reduced-density amorphous InGaZnO4 (ρ = 4.75 g cm⁻³), O atom (bonded to 1 In, 1 Ga and 1 Zn; 3.39 Å from the defect) at interstitial H (charge -1; as a hydroxyl; nearest metals Ga at 2.4 Å, Zn at 2.7 Å, In at 2.7 Å, In at 2.9 Å and Ga at 2.9 Å) | r²SCAN (remark: such values missed their lab check; a learned potential made the glass; it may ionize in a larger cell; metals trap two of the electrons, and in HSE06 such forms are almost never as stable as charge +1) | ¹⁷O quadrupole coupling C_Q (eQV_zz/h) 4.87 MHz | EFG asymmetry parameter η 0.08